Simulation summary

1. one H2O molecule on a suspended h-BN monolayer with an H-passivated 13-atom hole (three rings sharing one B), one H on each of its 9 rim atoms, in its physisorption well: r2SCAN+rVV10 maximum O-H bond length of the molecule 0.967 angstrom, maximum atomic displacement in the sheet 0.18 angstrom, total spin moment M_s 0.00 μB